First-principles data

P63/mmc InSe(0001) on Fd-3m Si(111) was studied in r²SCAN+rVV10 with HSE06 band edges, where its valence offset (film less substrate) equals 0.876 eV and its conduction offset (film less substrate) equals 0.882 eV.
The (0001) surface of CsK2LuNb2O8 (P-3) was studied in r2SCAN (remark: may be polar), where its surface energy equals 0.79 J/m2.